Simulation summary

A Ga atom (bonded to 4 O; 3.13 Å from the defect) at an O vacancy holding one H (charge -1; as H on metal; the missing O was bonded to 1 In, 1 Ga and 2 Zn; nearest metals Ga at 1.9 Å, Zn at 2.1 Å, In at 2.3 Å, Ga at 2.4 Å and Zn at 2.5 Å) in InGaZnO₄ quenched into the amorphous state at 270 K ps⁻¹ was studied in r2SCAN (remark: not checked against measurements; a learned potential made the glass; metals trap two of the electrons, and in HSE06 such forms are almost never as stable as charge +1; without the cell's charged background, about 0.2 eV higher per unit of positive charge; with the core hole its sign may differ), where its initial-state Ga 1s binding energy relative to the average for gallium in the defect-free film equals -0.16 eV and its change in the atom's initial-state Ga 1s binding energy on introducing the defect equals 0.07 eV.